First-principles data

When an As DB with one Al, one Ga and one In back bond near the Al2O3/As-terminated In0.5Ga0.5As(001) interface (1.1 Å into the In0.5Ga0.5As from interface 1, the upper As-terminated (001) face of In0.5Ga0.5As against Al2O3, total charge -1, reaction: As-H + H in a bond of the channel → bare As + H2) is calculated with hybrid DFT (HSE06) (remark: one path at one site in one model; the bonds that change differ from those named; the H2 is bound to the site; the end is hardly a minimum; not checked against measurements), the energy of the final state relative to the neutral dangling bond alone, H2 in the gas and an electron at the conduction edge of In0.5Ga0.5As is 0.58 eV.